{"compound": "tetragonal La2Ni4Ge3P", "space_group": "No. 99", "method": "r²SCAN", "density [g/cm³]": 7.51, "decomposition energy (negative if stable) [meV atom⁻¹]": 16, "E_coh [eV atom⁻¹]": 4.95, "DOS(E_F) [per eV per atom]": 0.63}